1. (101) orthorhombic DyPd2Ga surface [Pnma]: r²SCAN (remark: on (101), with the saddle 0.84 eV below the gas) r2SCAN E_act for surface dissociation of H2S (gas-phase initial state) 0.00 eV
2. hexagonal V4GaGeC2 [P-6m2]: r²SCAN density 6.54 g/cm³, decomposition energy (negative if stable) 2 meV per atom, atomization energy per atom 5.64 eV/atom, N(EF) 0.43 per eV per atom
3. monoclinic Hg2Cd2ZnTe5 [C2]: G0W0 from r²SCAN (with r²SCAN's spin-orbit coupling added) computed smallest direct gap from G0W0 with spin-orbit coupling 0.82 eV, computed minimum direct gap minus fundamental gap from G0W0 with spin-orbit coupling 0.00 eV
4. monoclinic ScV3O9 [P2_1]: r²SCAN+rVV10 atomic volume 10 A^3/atom
5. rhombohedral La6SbBr8 [R-3]: r²SCAN+rVV10 atomic volume 33 A^3/atom
6. (100) cubic Fe7Au surface [Im-3m]: r²SCAN E_surf 2.0 J m-2
7. orthorhombic BiInS3 [Pnma]: HSE06+D3 ΔHf -0.6 eV/atom
8. cubic CoNiGa2 [Fm-3m]: r²SCAN density 8.94 g/cm³, decomposition energy (negative if stable) 33 meV per atom, atomization energy per atom 4.05 eV/atom, N(EF) 0.23 per eV per atom